HfWO5 (Amm2, orthorhombic) was studied in PET-OMat-S (machine-learned potential) (remark: without LO-TO splitting), where its highest phonon wavenumber at q = 0 (without LO–TO splitting) equals 863 cm⁻¹. Ag2YInTe4 (I-4, tetragonal) was studied in revPBE, where its average electron effective mass equals 0.22 m_e. Cs2Ni3P2I2 (Fmm2, orthorhombic) was studied in DFT-PBEsol, where its a-axis length equals 6.302 angstrom, its b lattice parameter equals 14.94 angstrom, its unit-cell parameter c equals 10.87 angstrom, its D_calc equals 4.917 g/cm3, its ⟨dNN⟩ equals 2.589 angstrom and its distance from cesium to the closest atom in its first coordination shell equals 3.610 angstrom. Pb3ZrTi2O9 (Cmmm, orthorhombic) was studied in SevenNet-l3i5+D3(BJ) (machine-learned potential), where its cell volume per atom equals 13 Å3/atom. ZrIr3Si3Ge (Pm, monoclinic) was studied in PET-MAD-S 1.6 (machine-learned potential), where its compression modulus equals 158 GPa. ZrTa7C8 (P2/m, monoclinic) was studied in optB88-vdW, where its electronic DOS in a window of about ±0.4 eV centered on the Fermi energy equals 0.318 states/eV per atom. AgAl (Pmmn, orthorhombic) was studied in DFT-PBEsol, where its electronic DOS in a window of about ±0.2 eV centered on the Fermi energy equals 0.225 states/eV per atom and its Fermi velocity averaged over the Fermi surface equals 9.408 10⁵ m/s. Within DFT-PBE, AlTi2VO8 (I-4, tetragonal) (on the lattice of AlHf2VO8) is found to have a ⟨dNN⟩ of 1.855 angstrom and a mean bond length between the Ti site and its 8 nearest neighbours of 2.186 angstrom. Within PW91, L12 AuCu3 (Pm-3m) is found to have an electronic DOS in a window of about ±0.2 eV centered on the Fermi energy of 0.272 states/eV per atom. CdCl2-type CoCl2 (R-3m) (-2.25% biaxial strain in the (0001) plane) was studied in DFT-HSE06, where its net magnetic moment μ equals 1.0 μB/atom. Within PBE+D3(BJ), MoSeTe (P-6m2, hexagonal) (-1% biaxial strain in the (0001) plane) is found to have a lowest ω_opt(Γ) (< 0 if imaginary) of 32.17 cm⁻¹. ZrHfO4 (P-4m2) (+1% biaxial strain in the (001) plane) was studied in DFT-PBE, where its cell volume per atom equals 12 Å3/atom. BaRhAgAs2 (I-4m2, tetragonal) (+1.5% biaxial strain in the (001) plane) was studied in DFT-PBEsol, where its electronic DOS in a window of about ±0.2 eV centered on the Fermi energy equals 0.597 states/eV per atom, its strain energy Es equals 2.331 meV atom⁻¹ and its average in-plane stress (σxx + σyy)/2 (tensile > 0) equals 1.154 GPa. ScGaN2 (P4/mmm) was studied in PET-OMAD-S (machine-learned potential), where its Voigt–Reuss–Hill shear modulus equals 151.1 GPa, its polycrystalline Young's modulus (Hill) equals 368.4 GPa, its single-crystal elastic constant C11 equals 462.0 GPa, its single-crystal elastic constant C12 equals 57.29 GPa, its single-crystal elastic constant C13 equals 140.9 GPa and its single-crystal elastic constant C33 equals 363.8 GPa. A 2D sheet of Sb2Se3 was studied in DFT-PBEsol, where its ⟨dNN⟩ equals 2.692 angstrom, its out-of-plane distance between the outermost atoms equals 6.029 angstrom, its a-axis length equals 3.971 angstrom, its b lattice parameter equals 9.941 angstrom and its mean radius of the first coordination shell around the selenium site equals 2.859 angstrom. GeSiO4 (Cc, monoclinic) was studied in PET-MAD-S 1.6 (machine-learned potential), where its cell volume per atom equals 15 Å3/atom. HfTiBN (R3m) (+1% biaxial strain in the (0001) plane) was studied in DFT-PBE, where its relative change in the (0001) interplanar spacing equals -0.656 %. Within DFT-PBE, PbCaZr2O6 (P4/mmm, tetragonal) is found to have a D_calc of 6.066 g/cm3, a ⟨dNN⟩ of 2.240 angstrom, an a-axis length of 4.158 angstrom, a unit-cell parameter c of 8.325 angstrom and a mean bond length between the Zr site and its 6 nearest neighbours of 2.080 angstrom. V4AgAl11 (P4mm, tetragonal) was studied in DFT-PBE, where its enthalpy of formation equals -0.2 eV per atom. Within DFT-PBEsol, LuYAl2O6 (P4/mmm) is found to have a reciprocal of the direction-averaged inverse hole effective mass of 0.728 m_e, a Voigt–Reuss–Hill shear modulus of 148.3 GPa, a polycrystalline Young's modulus (Hill) of 362.9 GPa, a single-crystal elastic constant C11 of 413.0 GPa and a single-crystal elastic constant C12 of 122.4 GPa. Within DFT (LDA), Hg2ZnTe3 (Imm2, orthorhombic) (+2% uniaxial strain along [010]) is found to have a calculated electronic band gap of 0.0 eV. Ba2PtH6 (Cmce) was studied in DFT-PBEsol, where its calculated electronic band gap equals 1.5 eV. Within DFT-PBE, Sc2FeAlO6 (Fm-3m, cubic) is found to have a net magnetic moment μ of 0.1 μB/atom. ferroelectric orthorhombic ZrO2 was studied in DFT-r2SCAN, where its calculated electronic band gap equals 4.4 eV. Experimentally, ZrO2 (phase not stated) has a band gap of 5.8 eV (gate oxide). Co2Ni2SiGe3 (Pm, monoclinic) was studied in DFT-PBE, where its electronic DOS in a window of about ±0.2 eV centered on the Fermi energy equals 0.377 states/eV per atom. Within PBE+U, SrEu2C18 (P4/mmm, tetragonal) is found to have a largest local magnetic moment (spin contribution) of 6.680 μ_B. SnSSe (P2/m, monoclinic) was studied in vdW-DF-cx, where its Voigt–Reuss–Hill shear modulus equals 22.82 GPa and its polycrystalline Young's modulus (Hill) equals 57.33 GPa. Within PBE+D3(BJ), TlGaS2 (P-6m2, hexagonal) is found to have an enthalpy of formation of -0.4 eV per atom. Within PBE+D3(BJ), MoSTe (P-3m1) is found to have an a-axis length of 3.319 angstrom, a unit-cell parameter c of 12.94 angstrom, a D_calc of 6.880 g/cm3, a ⟨dNN⟩ of 2.515 angstrom, a distance from sulfur to the closest atom in its first coordination shell of 2.419 angstrom and a d_max from S to its first coordination shell of 2.419 angstrom. Within HSE06@PBE, Cd3STe2 (Cm, monoclinic) is found to have a calculated smallest valence-to-conduction band gap at the same k-point of 0.960 eV. Within PET-OMat-S (machine-learned potential), HfSi5C5Sn (P3m1, trigonal) (at 5 GPa) is found to have a cell volume per atom of 13 Å3/atom. Within PW91, V6PN2 (P312, trigonal) is found to have an electronic DOS in a window of about ±0.2 eV centered on the Fermi energy of 0.722 states/eV per atom.